Calculated properties

## cubic InGa7As8 (space group F-43m), p-type conduction
HSE06 + spin-orbit coupling results
maximum PF/τ at 300 K with a Seebeck coefficient of at least 100 μV/K in magnitude: 5.7 ×10¹⁰ W/(m K² s)
maximum PF/τ at 600 K with a Seebeck coefficient of at least 100 μV/K in magnitude: 25 ×10¹⁰ W/(m K² s)

## orthorhombic Ag3VSe2S2 (space group Cmm2), p-type conduction
r2SCAN + spin-orbit coupling results
remark: The undoped crystal's own electrons and holes change the coefficient by 10 μV/K or more up to 10¹⁸ per cm³ at 600 K and up to 10¹⁹ at 900 K, and the second set's often at heavier doping and lower temperature too. Those values hang on the gap, and on giving electrons and holes the same relaxation time. r2SCAN usually makes a gap too narrow. HSE06 gives these bands a gap of 1.57 eV
max. power factor/τ (T = 300 K): 15 ×10¹⁰ W/(m K² s)
max. power factor/τ (T = 600 K): 40 ×10¹⁰ W/(m K² s)
max. power factor/τ (T = 900 K): 59 ×10¹⁰ W/(m K² s)